First-principles data

At the r²SCAN+rVV10 level, the band of the torsion of OH bonded to Hf (one mode per cell) at the reacting site before the step Hf-O-H* + ZrCl4 → Hf-O-ZrCl3* + HCl (earlier: HfCl4 binds at O-H and loses Cl as HCl, then H2O replaces the grafted group's Cl with OH, releasing HCl (three times)) on OH-terminated α-cristobalite SiO2(101) with 4.9 single Si-OH groups per nm² (slab model with a cell area of 1.6 nm²) (remark: not checked against measurements; less sure, as it couples to atoms that were held) shows an infrared intensity (per cell, field normal to the surface) of 23 km/mol.